* Rb4TeO5 in I4, tetragonal, (121)-oriented surface: r²SCAN surface energy per unit area 0.39 J/m2
* Mg3Ag2Ga9 in Immm, (121) surface: r²SCAN surface energy per unit area 0.69 J/m2
* Sr5Rh14B10 in Fmmm, orthorhombic, (111)-oriented surface: r²SCAN surface energy per unit area 1.69 J/m2
* LaPd5 in P6/mmm, (21-31) surface: GGA-PBEsol surface energy per unit area 1.58 J/m2
* Zn4InGaO7 in P6_3/mmc, hexagonal, (11-20)-oriented surface: r²SCAN surface energy per unit area 1.18 J/m2
* InAlSe3 in P61, (10-10) surface: r²SCAN+rVV10 surface energy per unit area 0.54 J/m2
* SrGa2Sb2 in P2/m, monoclinic, (210)-oriented surface: r²SCAN surface energy per unit area 0.40 J/m2
* ordered AgAlTe0.5S1.5 in C2, monoclinic, (101)-oriented surface: r²SCAN surface energy per unit area 0.49 J/m2
* Li2ZnSnSe4 in I-4, (101) surface: r²SCAN+rVV10 (remark: may be polar) surface energy per unit area 0.56 J/m2
* ScNiGa2 in Cmcm, orthorhombic, (170)-oriented surface, spin-restricted: r²SCAN surface energy per unit area 1.59 J/m2
* TaNb12In3 in Fm-3, cubic, (111)-oriented surface: r²SCAN surface energy per unit area 2.04 J/m2
* Hf6CN2 in P-31m, (2-1-12) surface: r²SCAN surface energy per unit area 2.10 J/m2
* CaBi2Ta2O9 in Cmc21, (311) surface: r²SCAN surface energy per unit area 1.03 J/m2
* HoIn3 in Pm-3m, cubic, (110)-oriented surface: r²SCAN surface energy per unit area 0.87 J/m2
* V5Si3 in I4/mcm, tetragonal, (112)-oriented surface: r²SCAN surface energy per unit area 2.59 J/m2
* ScHf3 in P6_3/mmc, hexagonal, (21-30)-oriented surface: r²SCAN surface energy per unit area 1.92 J/m2
* Cu2Te3 in C2/m, (111) surface: r²SCAN (remark: perhaps lowered by a distortion) surface energy per unit area 0.17 J/m2
* HoRh3Ge7 in R-3c, rhombohedral, (10-10)-oriented surface: r²SCAN+rVV10 surface energy per unit area 1.43 J/m2
* Sc2AlSi2 in P4/mbm, (100) surface: r²SCAN surface energy per unit area 1.40 J/m2
* Sc3PtSi3 in Pnma, (312) surface: r²SCAN surface energy per unit area 1.55 J/m2
* Li5MoO5 in C2/m, (001) surface: r²SCAN (remark: may be polar) surface energy per unit area 1.18 J/m2
* As2S3 in Pnma, (001) surface: r²SCAN+rVV10 surface energy per unit area 0.31 J/m2
* CsSb2S4 in P-1, (10-2) surface: r²SCAN surface energy per unit area 0.21 J/m2
* Li3YIn4 in R-3m, rhombohedral, (10-11)-oriented surface: r²SCAN+rVV10 (remark: perhaps lowered by a distortion) surface energy per unit area 0.91 J/m2